Computed values

| Formula | Space group | System | Theory | Result |
|---|---|---|---|---|
| Ni9Pt | P4/m | - | DFT-r2SCAN | K_0 221 GPa |
| IrO6Ti2 | P4_2/mnm | - | DFT-PBEsol | maximum on-site magnetic moment 0.14 μB; saturation magnetization 0.04 T; magnitude of the spin polarization at the Fermi level 3 % |
| Mg2CdAs2 | P-4m2 | no spin | DFT-r2SCAN | formation enthalpy -0.6 eV atom⁻¹ |
| C4Hf2TaW | Pmmn | isolated Cu solute atom | DFT-PBEsol | solution energy of Cu 2.34 eV; Cu solution enthalpy at saturation 2.34 eV; change in supercell volume due to one Cu atom 9.3 Å³; solution enthalpy difference (at saturation minus from the element) 0.00 eV |
| Hf6In3N4 | P-6m2 | - | DFT-r2SCAN | atomic volume 16 Å^3/atom |
| AsGa2KS2 | P-4m2 | - | r2SCAN+rVV10 | formation enthalpy -0.9 eV atom⁻¹ |
| PbSn7Te8 | Fm-3m | - | r2SCAN+rVV10 | atomic volume 32 Å^3/atom |
| (001)-oriented Al2GaZr surface | I4/mmm | - | DFT-r2SCAN | specific surface energy 1.7 J/m² |
| O16Si5Tl12 | I-43m | - | DFT-r2SCAN | formation enthalpy -1.7 eV atom⁻¹ |
| HN42Ti36 | P3 | spin polarization neglected | DFT-r2SCAN | theoretical electronic band gap 0.0 eV |
| Li11N36Ti24 | Cmmm | H_{i} | DFT-r2SCAN | interstitial hydrogen binding energy 1.44 eV; relaxation volume of one H interstitial 2.2 Å³; Δμ_tot of the cell upon incorporation of a single H atom 0.00 μB |
| Ni2O7Tl2 | Fd-3m | - | DFT-r2SCAN | ρ 9.04 g/cm³; formation energy with respect to competing phases -12 meV atom⁻¹; atomisation energy per atom 3.89 eV atom⁻¹ |
| Li2O2Zr5 | R3m | - | r2SCAN, with faces that a learned potential relaxed and DFT didn't | formation energy of a 5 nm nanoparticle from MLIP-relaxed slabs (no DFT relaxation) -1.097 eV atom⁻¹ |
| InRbTe2 | I4/mcm | - | r2SCAN+rVV10 | ρ 5.27 g/cm³; formation energy with respect to competing phases -83 meV atom⁻¹; atomisation energy per atom 3.02 eV atom⁻¹ |
| Br4Nb3Se8 | P2/m | - | r2SCAN+rVV10 | formation enthalpy -0.8 eV atom⁻¹ |
| GaN4Zr4 | R3m | - | DFT-r2SCAN | shear modulus G 116 GPa; modulus of elasticity in tension 295 GPa |